When the product complex of the gas-phase reaction Mo(N(CH3)2)4 + SiH3NHSiH3 → Mo(N(SiH3)2)(N(CH3)2)3 + HN(CH3)2 (singlet; second reactant: a molecular model of an imide bridge; surface modeled: silicon nitride) is calculated with ωB97M-V//ωB97X-D3(BJ) (remark: not checked against measurements), the enthalpy at 298 K relative to the separated reactants is -31.3 kJ/mol. We ran r2SCAN-D4//ωB97X-D3(BJ) on the reactant complex of the gas-phase protolysis Rh(CH2CHCH2)3 + HCOOH → Rh(CH2CHCH2)2(HCOO) + CH3CHCH2 (singlet) (remark: not checked against measurements) and found that its enthalpy at 298 K relative to the separated reactants is -31.3 kJ/mol. We ran r2SCAN-D4//ωB97X-D3(BJ) on the complex of RuCl(CO)3 with SiH3Cl produced in the gas-phase abstraction reaction between RuCl2(CO)3 and SiH3 (doublet) (remark: not checked against measurements) and found that its enthalpy at 298 K relative to the separated reactants is -169.1 kJ/mol. When the pre-reaction complex of the gas-phase oxidative addition RhCl(CO) + Si<sub>2</sub>H<sub>6</sub> → Rh(SiH<sub>3</sub>)<sub>2</sub>Cl(CO) (triplet) is calculated with PBE0-D3(BJ)//ωB97X-D3(BJ) (remark: not checked against measurements), the enthalpy at 298 K relative to the separated reactants is -69.1 kJ/mol. We ran ωB97M-V//ωB97X-D3(BJ) on the post-reaction complex for the gas-phase ligand metathesis IrCl3 + BH3 → IrHCl2 + BH2Cl (triplet) (remark: not checked against measurements; strong spin-orbit coupling is left out) and found that its enthalpy at 298 K relative to the separated reactants is -186.2 kJ/mol. When the product complex of the gas-phase ligand exchange HfF4 + SiH2Cl2 → HfClF3 + SiH2ClF (singlet) is calculated with r2SCAN-D4//ωB97X-D3(BJ) (remark: not checked against measurements), the enthalpy at 298 K relative to the separated reactants is -57.7 kJ/mol. We ran ωB97M-V//ωB97X-D3(BJ) on the reactant complex of the gas-phase oxidative addition Ru(Me-amd)2(CO) + H2O → RuH(Me-amd)2(OH)(CO) (singlet; Me-amd: N,N'-dimethylacetamidinate) (remark: not checked against measurements) and found that its enthalpy at 298 K relative to the separated reactants is -81.2 kJ/mol. We ran ωB97M-V//ωB97X-D3(BJ) on the product complex of the gas-phase reaction MoOF4 + SiH(NH2)3 → MoH(O)F3 + SiF(NH2)3 (singlet; second reactant: a molecular model of a hydride on nitride; surface modeled: silicon nitride) (remark: not checked against measurements) and found that its enthalpy at 298 K relative to the separated reactants is -131.2 kJ/mol. We ran ωB97M-V//ωB97X-D3(BJ) on the reactant complex of the gas-phase ligand exchange WH2Cp2 + Zn(C2H5)2 → WH(C2H5)Cp2 + ZnH(C2H5) (singlet) (remark: not checked against measurements) and found that its enthalpy at 298 K relative to the separated reactants is -47.5 kJ/mol. When an intermediate of the gas-phase silylation Rh(cod)Cp + SiH4 → Rh(SiH3)(cod) + CpH (singlet, whose only reacting bonds are the old Rh-C and the new Rh-Si; cod: 1,5-cyclooctadiene) is calculated with ωB97M-V//ωB97X-D3(BJ) (remark: not checked against measurements), the enthalpy at 298 K relative to the separated reactants is 80.0 kJ/mol. When the reactant complex of the gas-phase abstraction Pt(MeCp)(CH3)3 + CH3 → Pt(cyclo[C(CH2)CHCHCHCH])(CH3)3 + CH4 (doublet) is calculated with ωB97M-V//ωB97X-D3(BJ) (remark: not checked against measurements), the enthalpy at 298 K relative to the separated reactants is -3.9 kJ/mol. When the reactant complex of the gas-phase reaction HfCl4 + Si(OSiH3)3 → HfCl3 + SiCl(OSiH3)3 (doublet; second reactant: a molecular model of an E′ centre, which is a threefold Si with an unpaired electron; surface modeled: silica) is calculated with ωB97M-V//ωB97X-D3(BJ) (remark: not checked against measurements; strong spin-orbit coupling is left out), the enthalpy at 298 K relative to the separated reactants is -56.4 kJ/mol. When the precursor complex for gas-phase conversion of Si(OCH<sub>3</sub>)<sub>3</sub>(CH<sub>2</sub>CH<sub>2</sub>CH<sub>3</sub>) and HOSiH<sub>2</sub>OSiH<sub>2</sub>OH into Si(OCH<sub>3</sub>)<sub>2</sub>(CH<sub>2</sub>CH<sub>2</sub>CH<sub>3</sub>)(OSiH<sub>2</sub>OSiH<sub>2</sub>OH) and CH<sub>3</sub>OH (singlet; second reactant: a molecular model of a pair of neighbouring silanols; surface modeled: silica) is calculated with r2SCAN-D4//ωB97X-D3(BJ) (remark: not checked against measurements), the enthalpy at 298 K relative to the separated reactants is -60.7 kJ/mol. When the reactant complex (RC) of the silylation CuCl(g) + SiH<sub>2</sub>Cl<sub>2</sub>(g) → Cu(SiHCl<sub>2</sub>)(g) + HCl(g) (singlet) is calculated with PBE0-D3(BJ)//ωB97X-D3(BJ) (remark: not checked against measurements), the enthalpy at 298 K relative to the separated reactants is -87.7 kJ/mol. We ran ωB97M-V//ωB97X-D3(BJ) on the reactant complex of the gas-phase protolysis MoO2Cl2 + (CH3)3CNH2 → MoO2((CH3)3CNH)Cl + HCl (singlet) (remark: not checked against measurements) and found that its enthalpy at 298 K relative to the separated reactants is -83.6 kJ/mol. We ran PW6B95-D3(BJ)//ωB97X-D3(BJ) on an intermediate species in the vapor-phase ligand exchange of Al(CH<sub>3</sub>)<sub>3</sub> with AlI<sub>3</sub> producing Al(CH<sub>3</sub>)<sub>2</sub>I and Al(CH<sub>3</sub>)I<sub>2</sub> (singlet, with both the old and the new bonds) (remark: not checked against measurements) and found that its enthalpy at 298 K relative to the separated reactants is -111.6 kJ/mol. When the reactant complex of the gas-phase protolysis HfCl4 + N2H4 → Hf(NH2NH)Cl3 + HCl (singlet) is calculated with PBE0-D3(BJ)//ωB97X-D3(BJ) (remark: not checked against measurements), the enthalpy at 298 K relative to the separated reactants is -106.8 kJ/mol. We ran PW6B95-D3(BJ)//ωB97X-D3(BJ) on the reactant complex of the gas-phase ligand exchange Pt(CH3)2(cod) + AlH3 → PtH(CH3)(cod) + AlH2(CH3) (singlet; cod: 1,5-cyclooctadiene) (remark: not checked against measurements) and found that its enthalpy at 298 K relative to the separated reactants is -77.8 kJ/mol. When an intermediate species in the vapor-phase ligand exchange of AlH(CH<sub>3</sub>)<sub>2</sub> with AlI<sub>3</sub> producing AlH(CH<sub>3</sub>)I and Al(CH<sub>3</sub>)I<sub>2</sub> (singlet, with both the old and the new bonds) is calculated with r2SCAN-D4//ωB97X-D3(BJ) (remark: not checked against measurements), the enthalpy at 298 K relative to the separated reactants is -100.5 kJ/mol. When the reactant-side complex in the gas-phase protolytic ligand exchange MoCl5 + (CH3)2NNH2 → Mo(CH3N(CH3)NH)Cl4 + HCl (doublet) is calculated with PW6B95-D3(BJ)//ωB97X-D3(BJ) (remark: not checked against measurements), the enthalpy at 298 K relative to the separated reactants is -107.6 kJ/mol. We ran r2SCAN-D4//ωB97X-D3(BJ) on the post-reaction complex for the gas-phase ligand metathesis WOCl<sub>4</sub> + AlH(CH<sub>3</sub>)<sub>2</sub> → WH(O)Cl<sub>3</sub> + Al(CH<sub>3</sub>)<sub>2</sub>Cl (singlet) (remark: not checked against measurements) and found that its enthalpy at 298 K relative to the separated reactants is -152.2 kJ/mol. We ran PBE0-D3(BJ)//ωB97X-D3(BJ) on an intermediate of the gas-phase ligand exchange InCp + AlH3 → InH + AlH2Cp (singlet, with both the old and the new bonds) (remark: not checked against measurements) and found that its enthalpy at 298 K relative to the separated reactants is -63.3 kJ/mol. When an intermediate of the gas-phase ligand exchange Ti(CH3CH(CH3)O)4 + AlH3 → TiH(CH3CH(CH3)O)3 + AlH2(CH3CH(CH3)O) (singlet, with both the old and the new bonds) is calculated with PBE0-D3(BJ)//ωB97X-D3(BJ) (remark: not checked against measurements), the enthalpy at 298 K relative to the separated reactants is -146.2 kJ/mol. When the reactant complex of the gas-phase reaction Al(CH3)3 + Si(OH)3(Si(OH)3) → Al(Si(OH)3)(CH3)2 + Si(OH)3(CH3) (singlet; second reactant: a molecular model of an oxygen vacancy, which is an Si-Si bond; surface modeled: silica) is calculated with ωB97M-V//ωB97X-D3(BJ) (remark: not checked against measurements), the enthalpy at 298 K relative to the separated reactants is -85.5 kJ/mol. We ran PBE0-D3(BJ)//ωB97X-D3(BJ) on a reaction intermediate on the gas-phase addition pathway from WO<sub>2</sub>Cl<sub>2</sub> and NH<sub>3</sub> to W(NH<sub>2</sub>O)(OH)Cl<sub>2</sub> (singlet, whose only reacting bonds are the old H-N and the new N-O) (remark: not checked against measurements; strong spin-orbit coupling is left out) and found that its enthalpy at 298 K relative to the separated reactants is 368.6 kJ/mol. When the reactant-side complex along the gas-phase abstraction path from RhCl3 + SiCl3 to RhCl2 + SiCl4 (doublet) is calculated with r2SCAN-D4//ωB97X-D3(BJ) (remark: not checked against measurements; a ground state's spin is unsure), the enthalpy at 298 K relative to the separated reactants is -278.4 kJ/mol. We ran PBE0-D3(BJ)//ωB97X-D3(BJ) on the reactant complex of the gas-phase ligand exchange Ni(tmeda)Cl2 + AlH3 → NiH(tmeda)Cl + AlH2Cl (triplet; tmeda: tetramethylethylenediamine) (remark: not checked against measurements) and found that its enthalpy at 298 K relative to the separated reactants is -99.8 kJ/mol. When the reactant complex of the gas-phase ligand exchange RhCl3 + AlI3 → RhCl2I + AlClI2 (singlet) is calculated with ωB97M-V//ωB97X-D3(BJ) (remark: not checked against measurements; a ground state's spin is unsure), the enthalpy at 298 K relative to the separated reactants is -39.4 kJ/mol. We ran PBE0-D3(BJ)//ωB97X-D3(BJ) on the reactant complex of the gas-phase oxidative addition RhCl(PF3) + N2H4 → Rh(NH2)2Cl(PF3) (triplet) (remark: not checked against measurements) and found that its enthalpy at 298 K relative to the separated reactants is -104.0 kJ/mol. We ran r2SCAN-D4//ωB97X-D3(BJ) on the reactant complex (RC) for the ligand-exchange reaction Ta(CH<sub>3</sub>)<sub>3</sub>Cl<sub>2</sub> + SiH<sub>2</sub>Cl<sub>2</sub> → Ta(CH<sub>3</sub>)<sub>2</sub>Cl<sub>3</sub> + SiH<sub>2</sub>ClCH<sub>3</sub> in the gas phase (singlet) (remark: not checked against measurements) and found that its enthalpy at 298 K relative to the separated reactants is -8.4 kJ/mol. When an intermediate of the gas-phase reaction RuCp2 + SiF(OSiH3)3 → RuCpF + Si(OSiH3)3(cyclo[CHCHCHCHCH]) (singlet, with both the old and the new bonds; second reactant: a molecular model of a fluoride; surface modeled: silica) is calculated with PW6B95-D3(BJ)//ωB97X-D3(BJ) (remark: not checked against measurements), the enthalpy at 298 K relative to the separated reactants is 228.7 kJ/mol. When the pre-reaction complex of the gas-phase oxidative addition W(CO)<sub>5</sub> + H<sub>2</sub>O → WH(OH)(CO)<sub>5</sub> (singlet) is calculated with PW6B95-D3(BJ)//ωB97X-D3(BJ) (remark: not checked against measurements), the enthalpy at 298 K relative to the separated reactants is -83.0 kJ/mol.